In3P2As (P-3m1), neutral P vacancy, 24-atom cell, from the pure elements by DFT-LDA (remark: doubtful: it includes the strain energy of another functional's geometry) => defect formation energy 0.36 eV
La₂MnSb₄ (P4̄m2, #115), neutral lanthanum interstitial, 28-atom cell, from the pure elements by r²SCAN => defect formation energy 0.17 eV
PtSe₂, neutral selenium vacancy defect in a sheet, 36-atom cell, Pt-rich by r²SCAN (remark: doubtful: it includes the strain energy of another functional's geometry) => defect formation energy 1.48 eV
Ca₃AsCl₃ (Pm3̄m, #221), neutral antisite chlorine on the arsenic sublattice, 28-atom cell, from the pure elements by r²SCAN => defect formation energy 1.56 eV
BaTaSbO₆ (P312, #149), neutral oxygen interstitial, 27-atom cell, from the pure elements by GGA-PBEsol => defect formation energy 0.71 eV
Al₂InGa₉N₁₂ (Cm, #8), neutral antisite aluminum on the gallium sublattice (site 4 of 6), 24-atom cell, from the pure elements by PBE+D3(BJ) (remark: doubtful: it includes the strain energy of another functional's geometry) => defect formation energy -1.83 eV
TiW (P2₁/m, #11), neutral titanium vacancy defect, 32-atom cell, Ti-rich by GGA-PBEsol => defect formation energy 3.04 eV
HfZrSn₂S₈ (P3m1, #156), neutral tin vacancy defect (site 2 of 2), 36-atom cell, from the pure elements by PBE+D3(BJ) => defect formation energy 3.47 eV